DFT results

With optB88-vdW//rev-vdW-DF2, we obtain for the reaction RuOF4(g) + 2 H2O(g) → Ru(s) + 3/2 O2(g) + 4 HF(g) (remark: this method missed its lab check, putting depositions too far uphill) an electronic reaction energy of 2.79 eV, a reaction free energy with each gas at 1 bar (200 °C) of 1.06 eV, a reaction free energy with each gas at 1 bar (300 °C) of 0.73 eV and a reaction free energy with each gas at 1 bar (400 °C) of 0.40 eV.
With r2SCAN meta-GGA, we obtain for the stacking fault on (110) in MoSi$_{2}$ (molybdenum disilicide) (I4/mmm, No. 139) (with a shift of 1/4[1-11]) (remark: rough) an expansion normal to the fault of -0.08 Å.
With r2SCAN meta-GGA, we obtain for an O atom (bonded to 3 In and 1 Zn; 3.74 Å from the defect) at interstitial H (charge -1; as a hydroxyl; nearest metals In at 2.4 Å, Zn at 2.6 Å, In at 2.8 Å, In at 2.8 Å and In at 3.1 Å) in amorphous In-Ga-Zn oxide (In:Ga:Zn = 4:1:1) (remark: not checked against measurements; a learned potential made the glass; metals trap two of the electrons, and in HSE06 such forms are almost never as stable as charge +1; includes a lasting rearrangement of the glass; without the cell's charged background, about 0.2 eV higher per unit of positive charge; with the core hole its sign may differ) an initial-state O 1s binding-energy shift (relative to its element's mean in the defect-free film) of -0.37 eV and an initial-state O 1s binding-energy shift (relative to the same atom without the defect) of -0.18 eV.
With CCSD(T)//ωB97X-D3(BJ), we obtain for the gas-phase electron-impact dissociative ionization AsHF + e⁻ → F⁺ + AsH + 2e⁻ (remark: not checked against measurements) a thermochemical threshold energy at 0 K of 21.50 eV.
Calculations on the etch step (*Ge)2(*GeH)GeH + H2(g) → (*Ge)2GeH2 + *GeH2 (H2 breaking the Ge-Ge dimer bond) on H-terminated Ge(100)-(2×1) (one H per dimer atom) (1.28 nm² cell) with transition-state theory on RPBE//r²SCAN+rVV10 (remark: r2SCAN+rVV10 missed its lab check on barriers) yield a log10 of the rate of crossing the barrier in s⁻¹ (from the gas at 1 Torr, per free site, 25 °C) of -29.0, a log10 of the rate of crossing the barrier in s⁻¹ (from the gas at 1 Torr, per free site, 250 °C) of -14.1 and a log10 of the rate of crossing the barrier in s⁻¹ (from the gas at 1 Torr, per free site, 600 °C) of -6.1.
With r2SCAN meta-GGA, we obtain for F occupying the oxygen site in amorphous 2:1:2 In-Ga-Zn oxide (at an O site originally bonded to Ga at 1.90 Å, Zn at 2.05 Å, Zn at 2.05 Å, Zn at 2.05 Å, Fermi level at the conduction band minimum, against ½F2 and ½O2) (remark: a learned potential made the glass; not checked against measurements; one site in one model; in a larger cell the conduction band may take its electrons; includes a lasting rearrangement of the glass) a formation energy (charge -1) of 1.24 eV.
With PW6B95-D3(BJ)//ωB97X-D3(BJ), we obtain for the gas-phase ligand exchange Pt(MeCp)(CH3)3 + AlH(CH3)2 → PtH(MeCp)(CH3)2 + Al(CH3)3 (remark: not checked against measurements) a transition-state enthalpy at 298 K (relative to the separated reactants, singlet path, step 1 of 2) of 21.8 kJ/mol.
Calculations on hydrogen interstitial defect in a-In-Ga-O, In/Ga = 1/1 with HSE06 hybrid DFT (remark: a learned potential made the glass; not checked against measurements) yield a standard deviation over sites of the lowest single-hop barrier (charge +1, the proton moves to another O) of 0.29 eV.
With LAK on r²SCAN geometries, we obtain for an O atom (bonded to 3 Ga; 2.54 Å from the defect) at interstitial H (charge +1; as a hydroxyl; nearest metals Ga at 2.3 Å, Ga at 2.4 Å, Ga at 2.5 Å, Ga at 2.5 Å and Ga at 3.1 Å) in amorphous Ga-Zn oxide (Ga:Zn = 5:1) (remark: such values missed their lab check; a learned potential made the glass) a quadrupole coupling C_Q of ¹⁷O of 5.29 MHz.
With PBEsol ΔSCF on HSE06+D3(BJ) geometries, we obtain for the mean line of the regular Al atoms inside the amorphous Al2O3 in a stack of a-Al$_{2}$O$_{3}$-coated SnO(001) (remark: one small model of the interface) a core-level Al 2p binding energy (from the valence band maximum of SnO, calibrated to one measured line) of 75.37 eV.
Calculations on the gas-phase reaction SeMePh → SeMe + Ph with a collision-limit estimate on r²SCAN-D4//PBE0-D3(BJ) (remark: not checked against measurements) yield a log10 of an upper bound on the high-pressure rate constant in s⁻¹ (200 °C) of -13.6, a log10 of an upper bound on the high-pressure rate constant in s⁻¹ (300 °C) of -8.0 and a log10 of an upper bound on the high-pressure rate constant in s⁻¹ (400 °C) of -4.0.
Calculations on an In atom (neighbours O at 2.04, 2.04, 2.08 and 2.08 Å; nearest metal Zn at 3.22 Å; 2.37 Å from the defect) at an O vacancy (charge +2; the missing O was bonded to 4 In; nearest metals In at 2.2 Å, In at 2.4 Å, In at 2.4 Å, In at 2.4 Å and Zn at 3.6 Å) in a-InGaZnO (In:Ga:Zn = 5:1:3) with r²SCAN ΔSCF (remark: not checked against measurements; a learned potential made the glass; without the cell's charged background, about 0.2 eV higher per unit of positive charge) yield a core-level In 3d binding-energy shift (relative to its element's mean in the defect-free film) of 0.24 eV.
Calculations on the reaction Mo(HCOO)3* → Mo(HCOO)3(g) at the added Mo atom (originally bonded to 4 Mo) on Mo(110) with an adatom (1.75 nm² cell) with RPBE//r²SCAN+rVV10 (remark: not checked against measurements; a state may be metastable) yield a desorption energy of the etch product of 3.64 eV.
Calculations on N$_{O}$–Vac$_{Al}$ in sapphire (aluminum oxide) (charge -3, spin 1/2, about C1 symmetry, nucleus: Al with 1 N at 1.82 Å and 5 O at 1.89 to 2.01 Å, 1.82 Å from the atom with the most spin) with HSE06 hybrid DFT yield a quadrupole coupling eQVzz/h of ²⁷Al of -10.6 MHz, a field-gradient asymmetry η of 0.41, a net spin on the atom (in its Voronoi cell) of 0.005 electrons, a net s spin on the atom (in its PAW sphere) of -0.004 electrons, a net p spin on the atom (in its PAW sphere) of -0.004 electrons and a net d spin on the atom (in its PAW sphere) of 0.004 electrons.
With one-shot HSE06 on r²SCAN+rVV10 orbitals and geometries, we obtain for a free-standing (011) film of 8 cation layers cut from polar orthorhombic (Pca21) HfO2 (polar axis c, with 1 H2O taken up on each face per 37 Å² cell) (remark: not checked against measurements; sensitive to the arrangement of H; the k-mesh can miss a band edge) an electron affinity (from the bulk band edge, polarization's positive face) of 0.31 eV and an electron affinity (from the bulk band edge, polarization's negative face) of 2.70 eV.
With r²SCAN on r²SCAN+rVV10 geometries, we obtain for an O atom (in C2H3O2; bonded to C) of reacted acetic acid (split into C2H3O2 (on Si) and H (on O)) on dried amorphous SiO2, with strained, exposed Si and 1.4 free OH per nm² (coverage 0.69 per nm²) (remark: one small patch, and a learned potential made the glass; the surface is metastable, as it has a lower form; other products may be lower) a Bader charge of O (ground state) of -1.20 e, a Bader charge of O (with the core hole, counting its charge) of -0.67 e and an adsorbate's gain of Bader electrons with the core hole (which overstates the charge transfer) of 0.09.
With rev-vdW-DF2//r²SCAN+rVV10, we obtain for the reaction SiHCl(g) → SiHCl* (addition to dangling bonds; the Si atom bridges the two sites) at an atom of a step's edge and a top atom bonded to it (bare C and bare Si) on otherwise H-terminated 4H-SiC(0001) with bilayer steps (2.62 nm² cell) (remark: not checked against measurements) a reaction energy (from the separated reactants to the product) of -2.80 eV.
With B2GP-PLYP-D3(BJ)//ωB97X-D3(BJ), we obtain for the gas-phase dissociation CF2CFCF2 → CF2=C=CF2 + F (parent molecule: pentafluoroallyl radical) (remark: not checked against measurements) a bond dissociation energy at 0 K of 2.60 eV.
With ωB97M-V//ωB97X-D3(BJ), we obtain for the gas-phase dissociation BF3(thf)⁺ (in loosely held pieces) → BF3⁺ + THF (thf: tetrahydrofuran) (remark: not checked against measurements) a dissociation energy at 0 K of 6.16 eV.
With HSE06 on r²SCAN geometries, we obtain for an O atom (bonded to 2 Ga and 1 Zn; 3.52 Å from the defect) at an O vacancy (charge +2; the missing O was bonded to 1 In, 1 Ga and 1 Zn; nearest metals Zn at 1.9 Å, In at 2.2 Å, Ga at 2.5 Å, Ga at 3.2 Å and Ga at 3.3 Å) in low-density non-crystalline InGaZnO$_{4}$ (mass density 4.75 g/cm³) (remark: such values missed their lab check; a learned potential made the glass) a quadrupole coupling C_Q of ¹⁷O of -5.22 MHz.
Calculations on one H$_{2}$ molecule on free-standing nanoporous graphene (one C6 ring removed, 6 edge atoms each passivated by one H) with RPBE-D3(0) on r²SCAN+rVV10 geometries (remark: r2SCAN+rVV10 missed its lab check on the few such cases measured) yield an adsorption energy (in its physisorption well, negative if bound) of -0.093 eV.
With ωB97M-V//ωB97X-D3(BJ), we obtain for the gas-phase dissociation SnCl(OEt)⁺ → SnCl + OEt⁺ (rearranged) (remark: not checked against measurements) a dissociation energy at 0 K of 0.49 eV.
Calculations on the gas-phase dissociative electron attachment e⁻ + SiF2(OiPr) → SiF2⁻ + OiPr with PBE0-D3(BJ)//ωB97X-D3(BJ) (remark: not checked against measurements) yield a thermochemical threshold energy at 0 K of 2.48 eV.
With HSE06 hybrid DFT, we obtain for an O atom (bonded to 1 Al at 1.74 Å and 2 Ga at 1.94 to 1.96 Å; at the interface) in a stack of Al$_{2}$O$_{3}$ on gallium-terminated (001) GaAs (remark: one small model of the interface) an intrinsic-atomic-orbital (IAO) charge of O (ground state) of -0.81 e.